At the r2SCAN+rVV10 level, a lone Ru adatom on the Sb-alloyed Cu(111) surface, with Sb in 25% of top-layer sites (remark: the added element's arrangement is assumed) shows a minimum adatom–Cu distance at the TS of the lowest-barrier hop of 2.32 Å, a hTS of the easiest hop (zero at the clean surface's outermost atom) of 1.14 Å, a Bader charge at the saddle point for the most favorable hop of 0.00 e and a size of the adatom's Hirshfeld spin moment at the activated state of the easiest hop of 1.94 μB.